When MgHg<sub>3</sub>S<sub>2</sub>Te<sub>2</sub> (Amm2) (on the lattice of CdHg3S2Te2) is calculated with WC, the calculated band-gap energy is 0.00 eV.
We ran HSE06+D3 on H<sub>3</sub>S<sub>2</sub> (P1) and found that its calculated band-gap energy is 5.20 eV.
When MgCd<sub>2</sub>HgSe<sub>4</sub> (I-42m) is calculated with HSE, the calculated band-gap energy is 1.59 eV.
We ran LC-ωPBE on AgCuAl2Se4 (I-4) and found that its calculated band-gap energy is 7.10 eV.
When Y2S3 (C2/m) is calculated with M08-HX, the calculated band-gap energy is 4.80 eV. When Y2S3 (monoclinic, P21/m) is measured, the band gap is 2.58 eV.
When La<sub>3</sub>Y<sub>3</sub>InGa<sub>2</sub>Ge<sub>3</sub> (C2) (+1.5% biaxial strain in the (001) plane) is calculated with HISS, the calculated band-gap energy is 0.00 eV.
We ran GGA-PBEsol on Sc<sub>4</sub>CB (P2/m) (on the lattice of Sc4CN) and found that its calculated band-gap energy is 0.00 eV.
We ran DFT-LDA on NbCo2Zn (Fm-3m) and found that its calculated band-gap energy is 0.00 eV.
When ZrSi<sub>2</sub>C<sub>3</sub> (Imm2) is calculated with B3LYP (remark: doubtful), the calculated band-gap energy is 1.67 eV.
We ran HSE on Cu2TlBSe4 (I-4) and found that its calculated band-gap energy is 0.90 eV.
We ran HSE on NiAs-type BaO (P63/mmc) (+2.4% uniaxial strain along [1-100]) and found that its calculated band-gap energy is 3.79 eV. Measurements on unstrained BaO (Fm-3m) find a band gap of 4.2 eV (single crystal).
When B<sub>2</sub>AsN (P-4m2) is calculated with HISS, the calculated band-gap energy is 1.22 eV.
When CuCNSe (R3m) is calculated with HSE, the calculated band-gap energy is 3.14 eV.
When CsRbV<sub>2</sub>N<sub>4</sub> (F-43m) is calculated with HSE, the calculated band-gap energy is 1.31 eV.
When WRu3Al2 (P4/mmm) is calculated with HSE, the calculated band-gap energy is 0.00 eV.
We ran RS-DDH on beta-BeO and found that its calculated band-gap energy is 10.58 eV. When BeO (wurtzite, P63mc) is measured, the band gap is 10.63 eV (77 K, direct).